Computed values

With r2SCAN+rVV10+SOC, we obtain for ZrHf₄S₄Se₆ in Cm (remark: doubtful: it includes the strain energy of another functional's geometry) a formation energy of -1.7 eV per atom.